A surface Co atom (bonded to 7 Si, and to Cl of the adsorbate; 0.5 Å below the adsorbate-free surface's top heavy atom) beside reacted BCl3 (split into BCl2 (on Co and Si) and Cl (on Co and Si)) on adsorbate-free (111) surface of CoSi2 with Si/Co/Si as its top three atomic layers (adsorbed at a surface density of 0.91 × 10¹⁴ per cm²) was studied in RPBE ΔSCF on r2SCAN+rVV10 geometries (remark: its lab check passed, but had no case like this; its calibration, in a metal, may not carry over; other products may be lower), where its core-level Co 2p3/2 binding energy (from the Fermi level, calibrated to one measured line) equals 778.29 eV.
A surface Co atom (bonded to 9 Co, and to Cl of the adsorbate; 0.1 Å above the adsorbate-free surface's top heavy atom; one of 6 alike) beside reacted MoCl5 (split into Cl4Mo (on Co) and Cl (on Co)) on bare Co(0001) (coverage 1.19 per nm²) was studied in r2SCAN ΔSCF on r2SCAN+rVV10 geometries (remark: its lab check passed, but had no case like this; its calibration, in a metal, may not carry over; other products may be lower; about the mean of a spin-split line), where its core-level Co 2p3/2 binding energy (from the Fermi level, calibrated to one measured line) equals 778.22 eV.